Calculated properties

Formula	Space group	Case	Method	Remark	Calculated band gap E_g [eV]
Ta3Nb4	I4/mmm	(110) surface, 4.6 Å film	PBEsol+DMFT	-	0.00
Mo8Ru	I4/mmm	(110) surface, 19.8 Å film	r²SCAN	-	0.00
intermetallic Au₂Ag₇	P6̄2m, no. 189	(101̄0)-oriented surface, 20.6 Å film	PBEsol	-	0.00
CsZn₄PAs₂	P4/mmm, no. 123	-	HSE06	-	0.49
CaTaNbRu3	I4/mmm	-	HSE12s	-	0.00
cesium mercury gallium selenide CsHg₂GaSe₄	I222, no. 23	(001)-oriented surface, 4.6 Å film	LDA	-	2.02
molybdenum carbide Mo₄C₃	R3m, no. 160	(112̄0)-oriented surface, 4.5 Å film	HSE06	-	0.00
ruthenium indium oxide RuInO₄	P2/c, no. 13	-	PBEsol+DMFT	not the ground state	0.71